Simulation summary

According to r2SCAN+rVV10, Cm2AsSe [R-3m] has a mean Bader basin volume (Cm) of 21.0 Å³, a mean Bader basin volume (As) of 29.9 Å³ and a mean Bader basin volume (Se) of 29.7 Å³. At the r2SCAN level, rhombohedral NdOF shows a mean Bader basin volume (Nd) of 16.3 Å³, a mean Bader basin volume (O) of 15.1 Å³ and a mean Bader basin volume (F) of 13.5 Å³. According to r2SCAN, Fe₄NiPt₄ [I4/mmm] has a mean Bader basin volume (Fe) of 10.9 Å³, a mean Bader basin volume (Ni) of 10.3 Å³ and a mean Bader basin volume (Pt) of 17.2 Å³. According to r2SCAN+rVV10, Sn₃Bi₄ [P-43m] has a mean Bader basin volume (Sn) of 34.1 Å³ and a mean Bader basin volume (Bi) of 39.4 Å³. According to r2SCAN+rVV10, Ca3HgI8 [R-3m] has a mean Bader basin volume (Ca) of 14.4 Å³, a mean Bader basin volume (Hg) of 23.3 Å³ and a mean Bader basin volume (I) of 50.3 Å³. According to r2SCAN, Y₂MnPt₃Si₄ [P-4m2] has a mean Bader basin volume (Y) of 14.8 Å³, a mean Bader basin volume (Mn) of 12.8 Å³, a mean Bader basin volume (Pt) of 25.1 Å³ and a mean Bader basin volume (Si) of 13.3 Å³. At the r2SCAN+rVV10 level, Ba₂CaBi₂ [Ibam] shows a mean Bader basin volume (Ba) of 34.0 Å³, a mean Bader basin volume (Ca) of 16.6 Å³ and a mean Bader basin volume (Bi) of 66.0 Å³. At the r2SCAN level, Zn₂O(SO₄) [C2/m] shows a mean Bader basin volume (Zn) of 10.0 Å³, a mean Bader basin volume (S) of 3.5 Å³ and a mean Bader basin volume (O) of 14.8 Å³. At the r2SCAN level, La₃Ir₂Cu₃ [Cmcm] shows a mean Bader basin volume (La) of 22.6 Å³, a mean Bader basin volume (Ir) of 27.1 Å³ and a mean Bader basin volume (Cu) of 19.0 Å³. According to r2SCAN, Sr3Ca12Y [P4/mmm] has a mean Bader basin volume (Sr) of 32.9 Å³, a mean Bader basin volume (Ca) of 42.6 Å³ and a mean Bader basin volume (Y) of 104.8 Å³. According to r2SCAN, GeTa₃S₆ [P6₃/mcm] has a mean Bader basin volume (Ge) of 17.5 Å³, a mean Bader basin volume (Ta) of 13.1 Å³ and a mean Bader basin volume (S) of 23.4 Å³. At the r2SCAN level, CuNbO₃ [P-1] shows a mean Bader basin volume (Cu) of 13.1 Å³, a mean Bader basin volume (Nb) of 9.3 Å³ and a mean Bader basin volume (O) of 13.3 Å³. According to r2SCAN, Mn₂RhS₄ [Imma] has a mean Bader basin volume (Mn) of 12.0 Å³, a mean Bader basin volume (Rh) of 14.0 Å³ and a mean Bader basin volume (S) of 22.5 Å³. According to r2SCAN+rVV10, La₂MgAlTe₅ [Cmc2₁] has a mean Bader basin volume (La) of 24.2 Å³, a mean Bader basin volume (Mg) of 6.9 Å³, a mean Bader basin volume (Al) of 8.5 Å³ and a mean Bader basin volume (Te) of 41.9 Å³. According to r2SCAN+rVV10, Cs₂KGaAs₂ [Ibam] has a mean Bader basin volume (Cs) of 41.5 Å³, a mean Bader basin volume (K) of 21.0 Å³, a mean Bader basin volume (Ga) of 17.0 Å³ and a mean Bader basin volume (As) of 40.9 Å³. At the r2SCAN level, MgCr₆P₄ [P-6m2] shows a mean Bader basin volume (Mg) of 5.9 Å³, a mean Bader basin volume (Cr) of 11.1 Å³ and a mean Bader basin volume (P) of 20.0 Å³. At the r2SCAN level, Nd₂Rh₂In [P4/mbm] shows a mean Bader basin volume (Nd) of 19.7 Å³, a mean Bader basin volume (Rh) of 23.8 Å³ and a mean Bader basin volume (In) of 26.0 Å³. According to r2SCAN, AcPdSbH [P3m1] has a mean Bader basin volume (Ac) of 25.0 Å³, a mean Bader basin volume (Pd) of 21.6 Å³, a mean Bader basin volume (Sb) of 30.9 Å³ and a mean Bader basin volume (H) of 6.8 Å³. According to r2SCAN, NdMgNi4H4 [Pmn21] has a mean Bader basin volume (Nd) of 17.8 Å³, a mean Bader basin volume (Mg) of 6.0 Å³, a mean Bader basin volume (Ni) of 14.1 Å³ and a mean Bader basin volume (H) of 5.0 Å³. According to r2SCAN, Ti3Mn4P4 [Immm] has a mean Bader basin volume (Ti) of 10.0 Å³, a mean Bader basin volume (Mn) of 11.0 Å³ and a mean Bader basin volume (P) of 17.5 Å³. At the r2SCAN+U level, Cu₂NiF₆ [C2/c] shows a mean Bader basin volume (Cu) of 9.5 Å³, a mean Bader basin volume (Ni) of 8.8 Å³ and a mean Bader basin volume (F) of 12.5 Å³. At the r2SCAN level, LaPdZn₃ [P6₃/mmc] shows a mean Bader basin volume (La) of 23.3 Å³, a mean Bader basin volume (Pd) of 19.8 Å³ and a mean Bader basin volume (Zn) of 18.1 Å³. According to r2SCAN+rVV10, Rb₂PmSmTe₄ [P2/m] has a mean Bader basin volume (Rb) of 29.7 Å³, a mean Bader basin volume (Pm) of 20.9 Å³, a mean Bader basin volume (Sm) of 20.3 Å³ and a mean Bader basin volume (Te) of 51.1 Å³. At the r2SCAN+rVV10 level, Y₄BiPTe₂ [P2/m] shows a mean Bader basin volume (Y) of 16.7 Å³, a mean Bader basin volume (Bi) of 41.3 Å³, a mean Bader basin volume (P) of 33.3 Å³ and a mean Bader basin volume (Te) of 41.2 Å³.